With HSE06+D3(BJ), we obtain for triclinic tungsten thiotetrachloride (WSCl4) [P-1] (P = 2 GPa) a calculated bandgap of 2.59 eV. With PBEsol, we obtain for orthorhombic Cu2ZnSiS2Se2 [Fmm2] (remark: doubtful) a static k value of 11.2. Calculations on monoclinic Li2BaI4 (lithium barium iodide) [C2/m] with evGW0@r2SCAN yield a calculated bandgap of 6.61 eV. With PBEsol+U, we obtain for rhombohedral SrVF6 (strontium vanadium fluoride) [R-3m] a magnetization M of 0.12 μB per atom. With optB88-vdW, we obtain for orthorhombic SrMn2NAs [Cmcm] (remark: doubtful: the gap is so narrow that the bands may be crossed or inverted) a calculated bandgap of 0.07 eV. Calculations on monoclinic ordered BaZn1.5Cd0.5O3 [C2] with r2SCAN yield an E_f of -1.95 eV per atom. With vdW-DF3-opt1, we obtain for H5NBr2 [Imm2] a Hill-averaged shear modulus G_H of 5.21 GPa, an isotropic Young's modulus in the Voigt–Reuss–Hill (VRH) scheme of 14.03 GPa and a Voigt-Reuss-Hill Poisson ratio ν_VRH of 0.347. With MS2, we obtain for trigonal NbHfC (niobium hafnium carbide) [P3m1] (remark: doubtful: it includes the strain energy of another functional's geometry) an E_f of -0.57 eV per atom. Calculations on tetragonal ordered SrS0.5Se0.5 [P4/mmm] ((110) in-plane biaxial strain of -1.5%) with PET-OMat-S+D3(BJ) (machine-learned potential) yield an energy difference ΔE with respect to the unstrained lattice of 5.260 meV/atom and a mean biaxial stress (tension positive) of -2.068 GPa. Calculations on orthorhombic KGa2F7 (potassium gallium fluoride) [Cmmm] with r2SCAN yield a density ρ of 4.263 g/cm^3, a nearest-neighbor distance averaged over all atoms of 1.999 Å, an a-axis length of 6.123 Å, a b-axis length of 10.47 Å, a lattice parameter c of 3.787 Å and an average of the 7 shortest interatomic distances from the Ga site of 1.973 Å. With HSE06, we obtain for rhombohedral ordered SnS1.5Se0.25Te0.25 [R3m] a calculated bandgap of 1.00 eV. With HSE06, we obtain for tetragonal Cu2ScAlSe4 (copper scandium aluminum selenide) [I-42m] ((001) in-plane biaxial strain of +0.5%) a calculated smallest direct gap of 2.427 eV, an energy difference ΔE with respect to the unstrained lattice of 0.255 meV/atom and a mean biaxial stress (tension positive) of 0.347 GPa. With r2SCAN+D3(BJ)-ATM, we obtain for SnGe2SiTe8 [P-4] (remark: doubtful) a ⟨ε_∞⟩ of 9.399 and a polarization-averaged long-wavelength refractive index of 3.066. Calculations on rhombohedral Mg3InGe8 (magnesium indium germanide) [R-3m] with AM05 yield an average volume per atom of 21.5 Å³ per atom. Calculations on tetragonal intermetallic YSc3Cu4 [P4/mmm] with HSE06 yield a D(E) averaged from about 0.2 eV below to about 0.2 eV above E_F of 0.509 states/eV per atom. With BEEF-vdW, we obtain for trigonal Pb2P2Te5 [P-3m1] an E_f of 0.01 eV per atom. With HLE17, we obtain for HfSi4C3Ge2 [Cm] a D(E) averaged from about 0.2 eV below to about 0.2 eV above E_F of 0.196 states/eV per atom. Calculations on monoclinic intermetallic FeNiPt8 [P2/m] with PET-OMat-S (machine-learned potential) yield a v_t (polycrystal) of 1.881 km s⁻¹ and an elastic Debye temperature θ_D of 256.1 K. With HSE06, we obtain for hexagonal intermetallic NbCu [P63/mmc] (remark: without LO-TO splitting) a highest optical phonon frequency at Γ of 352 1/cm. Calculations on monoclinic Cs3KAuI2Cl [Pm] (same cell size and shape as Cs3RbAuI2Cl) with AK13 yield a calculated smallest direct gap of 5.273 eV. With r2SCAN, we obtain for monoclinic Cd2Sn3O8 (cadmium tin oxide) [C2/m] (remark: without LO-TO splitting) a highest optical phonon frequency at Γ of 654 1/cm. With HSE06, we obtain for tetragonal ordered Ge0.25Si0.75C [P-4m2] (+1.5% strain applied along the [001] axis) a calculated smallest direct gap of 2.414 eV. Calculations on rhombohedral InNiF6 (indium nickel fluoride) [R-3] (+1.5% strain applied along the [0001] axis) with PET-OMat-S (machine-learned potential) (remark: without LO-TO splitting) yield a highest optical phonon frequency at Γ of 605 1/cm. Calculations on Ba3MgO4 [P63/mmc] with B1WC yield a calculated bandgap of 1.73 eV. With AM05, we obtain for W2Cr3Fe [Amm2] (remark: doubtful: it includes the strain energy of another functional's geometry) an E_f of 0.15 eV per atom. With PBEsol, we obtain for cubic intermetallic Mg2NiAg [Fm-3m] an average volume per atom of 15.7 Å³ per atom. Calculations on tetragonal ZnSc2SnN4 (zinc scandium tin nitride) [I-4] with PBEsol (remark: without LO-TO splitting) yield a highest optical phonon frequency at Γ of 625 1/cm. Calculations on tetragonal intermetallic Nb10ReNi [I4/mmm] with PBEsol yield an average volume per atom of 16.7 Å³ per atom. With optB88-vdW, we obtain for monoclinic ordered PtZr0.5Ti0.5S2Se2 [C2/m] an average volume per atom of 21.7 Å³ per atom. With SOGGA, we obtain for hexagonal intermetallic Pd3Cu [P63/mmc] a min. optical phonon freq. at Γ (imag. as negative) of 81.08 1/cm. Calculations on cubic intermetallic Hf6NiPt [Pm-3] with PET-OMat-S (machine-learned potential) yield a min. optical phonon freq. at Γ (imag. as negative) of 55.26 1/cm. Calculations on BaLa2SnO6 [R3] with HSE06 yield a calculated bandgap of 4.80 eV.